According to r2SCAN meta-GGA, Cr2Cd2C (space group P-3m1) has a density of 7.66 g/cm^3, an energy relative to competing phases of 37 meV/atom, an atomisation energy per atom of 3.31 eV atom⁻¹ and a Fermi-level density of states of 0.34 per eV per atom.
At the r²SCAN+rVV10 level, Ge3As6S (space group C2/m, No. 12) shows a density of 4.76 g/cm^3, an energy relative to competing phases of 26 meV/atom and an atomisation energy per atom of 3.45 eV atom⁻¹.
At the r2SCAN meta-GGA level, IrRuCo2 (space group I-4m2, No. 119) shows a density of 13.68 g/cm^3, an energy relative to competing phases of 144 meV/atom, an atomisation energy per atom of 5.60 eV atom⁻¹ and a Fermi-level density of states of 1.14 per eV per atom.
According to r²SCAN+rVV10, AlGe5Bi2 (space group P1) has a density of 6.78 g/cm^3, an energy relative to competing phases of 58 meV/atom, an atomisation energy per atom of 3.58 eV atom⁻¹ and a Fermi-level density of states of 0.21 per eV per atom.
At the r2SCAN meta-GGA level, NbAs (space group I4_1md, No. 109) shows a density of 7.92 g/cm^3, an energy relative to competing phases of -107 meV/atom, an atomisation energy per atom of 5.44 eV atom⁻¹ and a Fermi-level density of states of 0.06 per eV per atom. When it is measured, the density is 7.93 g/cm³ (tetragonal).
According to r²SCAN+rVV10, HgReCl6 (space group P-31c) has a density of 4.80 g/cm^3, an energy relative to competing phases of -17 meV/atom and an atomisation energy per atom of 2.97 eV atom⁻¹.
At the r2SCAN meta-GGA level, InAuBaO4 (space group P4/nmm, No. 129) shows a density of 7.05 g/cm^3, an energy relative to competing phases of 290 meV/atom and an atomisation energy per atom of 4.15 eV atom⁻¹.
According to r²SCAN+rVV10, Ni3WP5 (space group Pmn2_1, No. 31) has a density of 7.20 g/cm^3, an energy relative to competing phases of 39 meV/atom, an atomisation energy per atom of 4.99 eV atom⁻¹ and a Fermi-level density of states of 0.30 per eV per atom.
According to r²SCAN+rVV10, MoOCl2 (space group Immm, No. 71) has a density of 3.92 g/cm^3, an energy relative to competing phases of 32 meV/atom, an atomisation energy per atom of 4.41 eV atom⁻¹ and a Fermi-level density of states of 0.11 per eV per atom. As measured, MoOCl2 (monoclinic, C2/m) has a density of 3.9 g/cm³.
At the r²SCAN+rVV10 level, ScB3S6 (space group P-6c2, No. 188) shows a density of 2.00 g/cm^3, an energy relative to competing phases of 62 meV/atom and an atomisation energy per atom of 5.01 eV atom⁻¹.
According to r2SCAN meta-GGA, GaTa3BaN (space group P2_1, No. 4) has a density of 9.62 g/cm^3, an energy relative to competing phases of 93 meV/atom, an atomisation energy per atom of 6.18 eV atom⁻¹ and a Fermi-level density of states of 0.58 per eV per atom.
According to r2SCAN meta-GGA, MoAl2O6 (space group P4_2/mcm, No. 132) has a density of 4.48 g/cm^3, an energy relative to competing phases of 161 meV/atom and an atomisation energy per atom of 5.93 eV atom⁻¹.
At the r²SCAN+rVV10 level, Mg3(PO4)2·8H2O (space group C2/m) shows a density of 2.33 g/cm^3, an energy relative to competing phases of -7 meV/atom and an atomisation energy per atom of 4.31 eV atom⁻¹. In the lab, it shows a density of 2.195 g/cm³ (bobierrite).
At the r2SCAN meta-GGA level, Mo3BN5 (space group Cm, No. 8) shows a density of 6.25 g/cm^3, an energy relative to competing phases of 72 meV/atom, an atomisation energy per atom of 5.90 eV atom⁻¹ and a Fermi-level density of states of 0.18 per eV per atom.
According to r2SCAN meta-GGA, U3N5 (space group P2_1/c, No. 14) has a density of 11.33 g/cm^3, an energy relative to competing phases of 7 meV/atom and an atomisation energy per atom of 6.70 eV atom⁻¹.
According to r²SCAN+rVV10, As2Te3 (space group P63cm) has a density of 5.54 g/cm^3, an energy relative to competing phases of 49 meV/atom and an atomisation energy per atom of 2.69 eV atom⁻¹. In the lab, As2Te3 (C2/m) shows a cohesive energy of 2.64 eV per atom (heats of formation). In the lab, As2Te3 (monoclinic, C2/m) shows a density of 6.25 g/cm³.
At the r²SCAN+U level, MoSrO2 (space group P4/mmm, No. 123) shows a density of 6.05 g/cm^3 and an energy relative to competing phases of 154 meV/atom.
At the r2SCAN meta-GGA level, BaN4 (space group Fmmm) shows a density of 3.55 g/cm^3, an atomisation energy per atom of 4.63 eV atom⁻¹ and a Fermi-level density of states of 0.359 per eV per atom.
According to r²SCAN+rVV10, Bi4Sn2AuNi (space group R-3m, No. 166) has a density of 10.49 g/cm^3, an energy relative to competing phases of 169 meV/atom, an atomisation energy per atom of 3.17 eV atom⁻¹ and a Fermi-level density of states of 0.49 per eV per atom.
At the DFT (PBEsol) level, Li27Cr4N16 (space group I-43m) shows a density of 2.39 g/cm^3, an energy relative to competing phases of 36 meV/atom and a Fermi-level density of states of 0.32 per eV per atom.
According to r2SCAN meta-GGA, RuKO3 (space group R-3, No. 148) has a density of 4.29 g/cm^3, an energy relative to competing phases of 31 meV/atom and an atomisation energy per atom of 4.53 eV atom⁻¹.
According to r²SCAN+rVV10, CrGaGeS5 (space group P-1, No. 2) has a density of 3.55 g/cm^3, an energy relative to competing phases of 30 meV/atom and an atomisation energy per atom of 3.99 eV atom⁻¹.
According to r²SCAN+rVV10, ReO2 (space group Pbcn) has a density of 11.68 g/cm^3, an energy relative to competing phases of -112 meV/atom and an atomisation energy per atom of 6.17 eV atom⁻¹. As measured, it has a density of 11.4 g/cm³ (orthorhombic, 298 K).
At the r²SCAN+U level, LaVO3 (space group Pnma) shows a density of 6.51 g/cm^3 and an energy relative to competing phases of -61 meV/atom.